Zn$_2$Mg$_2$CsP$_3$ [#47] / r2SCAN meta-GGA / calculated VBM–CBM gap: 1.44 eV
UCuBa$_2$O$_6$ [#139] / r2SCAN meta-GGA / absolute local spin moment on Cu including SOC: 0.64 Bohr magnetons
YPd6O8 [Fm-3m] / r2SCAN meta-GGA / absorption cross section per unit volume of a small sphere in water from 400 to 700 nm: 10 μm²/μm³ / absorption cross section per unit volume of a small sphere in water from 700 to 1350 nm: 1.5 μm²/μm³
GaCo$_{14}$Fe [#65] / r2SCAN meta-GGA / net magnetization: 1.82 Bohr magnetons per atom
RhScAs [#189] / r2SCAN meta-GGA / real part of the dielectric function at 633 nm: 8.5 / ε″(633 nm): 14
Ti$_3$MnTe$_6$ [#148] / r2SCAN meta-GGA / n(Mn 3d) per atom summed over filled states: 5.5 / occupied Mn 3d band center relative to the Fermi level: -3.60 eV / n(Ti 3d) per atom summed over filled states: 2.8 / occupied Ti 3d band center relative to the Fermi level: -2.19 eV / n(Te 5s) per atom summed over filled states: 1.8 / occupied Te 5s band center relative to the Fermi level: -11.49 eV
TiH$_2$Te$_2$ [#12] / r2SCAN+rVV10 / mean Bader charge on titanium atoms: 1.49 e / mean Bader charge on hydrogen atoms: -0.01 e / mean Bader charge on tellurium atoms: -0.74 e
HgAs$_2$ [#12] / r2SCAN+rVV10 / n(Hg 5d) per atom summed over filled states: 9.9 / occupied Hg 5d band center relative to the Fermi level: -7.51 eV / n(As 4s) per atom summed over filled states: 1.8 / occupied As 4s band center relative to the Fermi level: -10.92 eV / n(As 4p) per atom summed over filled states: 3.5 / occupied As 4p band center relative to the Fermi level: -3.53 eV